compound & symmetry & functional & energy of mixing from BaSrPb2O6 and BaSrTi2O6 in the Imm2 structure [meV/atom] \\
\hline
monoclinic BaSrTiPbO$_{6}$ & Cm & DFT (PBEsol) & 21.34 \\